1. hexagonal HfTiCN (P-6m2), superlattice, 2/2 stacking: LDA mean density of states in a window of roughly ±0.4 eV centred on EF 0.262 states/eV per atom
2. trigonal Li2CuHgSb2 (P3m1), superlattice, 1/1 stacking: rSCAN mean density of states in a window of roughly ±0.4 eV centred on EF 0.281 states/eV per atom
3. monoclinic Ru2NiPtGeSi3 (Pm), superlattice, 2/2 stacking: PBE mean density of states in a window of roughly ±0.4 eV centred on EF 0.295 states/eV per atom
4. Heusler VCo2Sn: rSCAN (remark: doubtful) mean density of states in a window of roughly ±0.4 eV centred on EF 0.612 states/eV per atom, spin polarization near the Fermi level 97.70 %
5. monoclinic ZrNbN2 (C2/m): AM05 mean density of states in a window of roughly ±0.4 eV centred on EF 0.353 states/eV per atom
6. trigonal SbAlNAs (P3m1): SCAN (remark: doubtful) mean density of states in a window of roughly ±0.4 eV centred on EF 0.125 states/eV per atom
7. monoclinic TaNbW2S4Se4 (Pm), superlattice, 1/1 stacking: LDA mean density of states in a window of roughly ±0.4 eV centred on EF 0.435 states/eV per atom
8. trigonal BaCaAl4Pb2Si2 (P3m1), superlattice, 1/1 stacking: PBE mean density of states in a window of roughly ±0.4 eV centred on EF 0.286 states/eV per atom
9. tetragonal In2MnNi (P4/mmm): PW91 mean density of states in a window of roughly ±0.4 eV centred on EF 0.580 states/eV per atom, spin polarization near the Fermi level -19.26 %, highest spin moment of any atom 3.328 μ_B
10. NaCl-type cadmium selenide: PW91 (remark: doubtful) mean density of states in a window of roughly ±0.4 eV centred on EF 0.172 states/eV per atom
11. B2 CuPd (Pm-3m), superlattice, 1/1 stacking: PBE (remark: doubtful) mean density of states in a window of roughly ±0.4 eV centred on EF 0.644 states/eV per atom
12. orthorhombic Hf4CN (Cmmm), superlattice, 1/1 stacking: PW91 mean density of states in a window of roughly ±0.4 eV centred on EF 0.482 states/eV per atom
13. ScAg2Al (Fm-3m): PBE mean density of states in a window of roughly ±0.4 eV centred on EF 0.381 states/eV per atom
14. tetragonal Y3Si2F (P-4m2): SCAN mean density of states in a window of roughly ±0.4 eV centred on EF 0.592 states/eV per atom
15. monoclinic Ni3Sn2BiSb (Cm), superlattice, 1/1 stacking: PBE mean density of states in a window of roughly ±0.4 eV centred on EF 0.465 states/eV per atom
16. trigonal Ti2MoWC2 (P3m1), superlattice, 1/1 stacking: PBEsol mean density of states in a window of roughly ±0.4 eV centred on EF 0.535 states/eV per atom
17. orthorhombic MoNiCuAl (Pmmm): PBEsol (remark: doubtful: the average over energy may be far from the value at the Fermi level itself, and can even change the other way) mean density of states in a window of roughly ±0.4 eV centred on EF 0.959 states/eV per atom
18. hexagonal PdIr (P-6m2), superlattice, 1/1 stacking: MS2 mean density of states in a window of roughly ±0.4 eV centred on EF 1.629 states/eV per atom
19. tetragonal Ba2TaSnO6 (P4/mmm): AM05 mean density of states in a window of roughly ±0.4 eV centred on EF 0.148 states/eV per atom
20. tetragonal CoNiSi2Ge2 (P4mm), superlattice, 1/1 stacking: AM05 mean density of states in a window of roughly ±0.4 eV centred on EF 0.261 states/eV per atom
21. monoclinic Zr4CN3 (C2/m): r2SCAN mean density of states in a window of roughly ±0.4 eV centred on EF 0.283 states/eV per atom
22. face-centered cubic platinum: MS2 mean density of states in a window of roughly ±0.4 eV centred on EF 1.444 states/eV per atom, direction-averaged Drude plasma frequency 9.023 eV, directionally averaged resistivity–mean free path product 3.488 10⁻¹⁶ Ω m² [measured: plasma energy 6.6 eV (300 K, infrared Drude fit)]
23. SnSTe (P3m1): LDA mean density of states in a window of roughly ±0.4 eV centred on EF 0.448 states/eV per atom
24. TiVCo4Sn2 (P4/mmm), 1 + 1 superlattice: rSCAN (remark: doubtful) mean density of states in a window of roughly ±0.4 eV centred on EF 0.339 states/eV per atom, spin polarization near the Fermi level 96.28 %